First-principles data

At the PBE+D3(BJ) level, a sheet of NiTiCl6 in R3 (2 layers) shows a largest on-site spin moment of 1.419 μB. At the DFT (LDA) level, manganese(II) sulfide (MnS) in R-3m shows a largest on-site spin moment of 3.846 μB. In the lab, MnS (α, Fm-3m) shows an ordered moment of 5 μB (for Mn, low temperature, neutron diffraction). At the PBEsol+U level, the CrSnO4 (100) surface in Cmmm (d_slab = 9.8 Å) shows a largest on-site spin moment of 2.554 μB. At the DFT-PBE level, Ni4MnCu3 in I4/mmm shows a largest on-site spin moment of 3.329 μB. At the DFT-PBEsol level, the (11-20) surface of CoFe in R-3m (3.7 Å film) shows a largest on-site spin moment of 2.842 μB. At the DFT-PBEsol level, FeTi2O4 in Fd-3m (remark: doubtful) shows a largest on-site spin moment of 3.218 μB. According to SCAN, a nanosheet of SnGeCr2Te6 has a largest on-site spin moment of 3.091 μB. At the DFT-r2SCAN level, Hf2TiNbO8 in I-4m2 shows a largest on-site spin moment of 0.558 μB. At the DFT-PBEsol level, the ilmenite nickel(II) titanate (0001) surface in R-3 (d_slab = 13.6 Å) shows a largest on-site spin moment of 1.439 μB. According to DFT (LDA), a neutral C vacancy defect (4-fold site) in Al6C3N2 in R-3m (33-atom simulation cell) has a largest on-site spin moment of 0.000 μB. At the PBE+U level, MnCo2ZnF8 in Pm shows a largest on-site spin moment of 4.709 μB. At the DFT (LDA) level, FeIn2O4 in Fd-3m shows a largest on-site spin moment of 3.300 μB. According to DFT-PBE, F substituting for O (next to 2 Li and 1 Ta) in LiTaO3 in Cmcm (8.33% F) has a largest on-site spin moment of 0.205 μB. At the DFT-PBEsol level, the CsCrS2 (11-20) surface in R-3m (d_slab = 3.7 Å) shows a largest on-site spin moment of 2.547 μB. According to DFT-PBE, hexagonal gadolinia has a largest on-site spin moment of 6.884 μB. According to DFT-PBEsol, the (010) surface of Fe3Co2 in Fmmm (6.0 Å film) has a largest on-site spin moment of 2.783 μB.